Calculated properties

dissociation of adsorbed PtCl into Pt and Cl adatoms on Si-terminated PtSi(011) (lattice constants b < a < c) by optB88-vdW//rev-vdW-DF2 (remark: this method puts whole depositions too far uphill) => reaction energy E_rxn, non-interacting separate adsorbates -0.36 eV
reaction [Ga(H2O)6]³⁺ + C2H2N3⁻ ⇌ [Ga(C2H3N3)(OH)(H2O)4]²⁺ + H2O in aqueous solution, ligand, in any protonation state: 1,2,3-triazole by PBE0-D3(BJ)/SMD//B3LYP-D4 with no outer waters (remark: the same calculation in ωB97M-V/SMD missed its lab check; the method's mean absolute error on like measurements is 8.8 log units) => log10 of the association constant at 25 °C 18.9
rock-salt ZrN(001) / bcc Mo(110) junction, stack given from the bottom upwards, 4:6 matched surface cells, coherency strain up to 1.5%, azimuthal misorientation 11° between successive crystals' close-packed rows by r2SCAN (remark: an idealized interface) => interlayer spacing (between the lower ZrN and the upper Mo) 2.50 Å, shortest N–Mo distance across the interface between the lower ZrN and upper Mo slabs 2.23 Å, shortest Zr–Mo distance across the interface between the lower ZrN and upper Mo slabs 2.67 Å
surface reaction SiCl2F(ads) → SiClF(ads) + Cl(ads) on C49-TiSi2(021) with Si termination (lattice parameters a < c < b) by rev-vdW-DF2 (remark: this method missed its lab check; the barrier may be too low, as DFT didn't follow the whole path) => activation energy from the adsorbed reactant 0.42 eV
wurtzite ZnO (P63mc), N on O's site next to a vacancy of O, charge -1, Cs symmetry, local vibrational mode: the 2nd highest of 3, mainly a stretch of Zn-N by RPBE at r2SCAN's lattice (remark: its lab check passed, but had no case like this) => mode frequency (harmonic) 626 1/cm
clean molybdenum (110) surface, reaction MoCl5 → MoCl4* + Cl* at a full inhibitor layer of ethanethiol (bound by EtSH → C2H5S* + ½ H2; 5.9 per nm²), 1.54 nm² periodic slab model by optB88-vdW//r2SCAN+rVV10 (remark: not checked against measurements; the inhibitors move aside, over an unknown barrier) => E(adsorbed products) − E(separated reactants) -1.45 eV
reaction IrO(cod)* → IrO* + cod* on Ir(111), cod: 1,5-cyclooctadiene by harmonic transition-state theory on r2SCAN+rVV10//rev-vdW-DF2 (remark: the same calculation in rev-vdW-DF2 missed its lab check on barriers) => decadic logarithm of the forward rate coefficient in s⁻¹ at 200 °C -7.4, decadic logarithm of the forward rate coefficient in s⁻¹ at 300 °C -3.5, decadic logarithm of the forward rate coefficient in s⁻¹ at 400 °C -0.8, log₁₀(k_−1/s⁻¹), reverse step, per site with θ = 1 for each reacting adsorbate, T = 300 °C -3.6
rhombohedral ZnInGaO4 (No. 160), H dopant on an O site, at the 3a Wyckoff position with 1 Ga + 3 Zn neighbours, average distance 1.98 Å by DD-RSH-CAM => r_min(H–Zn), charge state q = +1 1.96 Å, distance of the H atom from the lattice site, charge +1 0.38 Å
Pca2₁ ZrO2 with 6.25% Gd on cation sites, compensated by vacancies on 1.56% of O sites, (001) film, +2% biaxial strain, Zr30Gd2O63 SQS cell, single domain, axis 1 = long axis, axis 3 ∥ P (fluorite reference) by r2SCAN (remark: not checked against measurements) => piezoelectric modulus e33 -1.75 C/m2, piezoelectric modulus e31 -2.78 C/m2, piezoelectric modulus e32 -1.99 C/m2, piezoelectric modulus e15 -0.42 C/m2, piezoelectric modulus e24 0.65 C/m2
clean (10-10)-oriented GaN surface, surface Ga atom (bonded to 3 N, and to N of the adsorbate; 0.1 Å above the adsorbate-free surface's top heavy atom) beside the adsorbed product of the step SiMe3(NMe2) → SiMe3* + NMe2*, surface coverage 1.01 nm⁻² by r2SCAN ΔSCF on r2SCAN+rVV10 geometries (remark: its lab check passed, but had no case like this; the product may have lower forms) => ΔEB(Ga 2p3/2) relative to the substrate line 0.18 eV, initial-state Ga 2p3/2 chemical shift referenced to the substrate signal 0.00 eV, final-state contribution to the Ga 2p3/2 core-level shift relative to the substrate peak 0.18 eV
tetragonal MoSi2 (No. 139), C11b, uniaxial strain ⊥ (001), transverse lattice vectors fixed by r2SCAN (remark: not checked against measurements; approximate; only a few wavevectors were tested) => Cauchy stress at the first lattice instability (soft-phonon type) 34.1 GPa, nominal tensile strain at the onset of instability 10.9 %
Si, Zr substitutional, neutral, Zr relaxed off-center, defect concentration 1 × 10²⁰ cm⁻³ by HSE06 (partly with r2SCAN force constants) + T-matrix and Boltzmann transport (remark: the same calculation in r2SCAN missed its lab check; from a small supercell, whose images affect the defect strongly) => κL reduction at 300 K 63 %, added lattice thermal resistivity Δ(1/κL) at 300 K 9.8 m K/kW